{"compound": "ordered Hf₀.₅Zr₀.₅S₂", "system": "nanosheet, isotropic in-plane strain of +2%", "method": "DFT-HSE06", "electron affinity [eV]": 4.97}